According to DD-PBE0 on HSE06 geometries, a Cd substitutional on Al in aluminum nitride (charge +1, spin 1, about C1 symmetry, nucleus: N with 3 Al at 1.89 to 1.92 Å and 1 Cd at 2.20 Å, with the most spin, mean of 2 alike) has an isotropic ¹⁴N hyperfine coupling a of 6.49 MHz, an axial ¹⁴N hyperfine coupling b (A∥ = a + 2b) of 12.9 MHz, a quadrupole coupling eQVzz/h of ¹⁴N of 5.04 MHz and a net spin on the atom (in its Voronoi cell) of 0.545 electrons.